Calculated properties

PdLiH (P4mm)
functional: DFT (r2SCAN)
magnetic moment: 0.00 μB/atom

Co2CeB6 (Immm)
functional: DFT (PBE)
magnetic moment: 0.00 μB/atom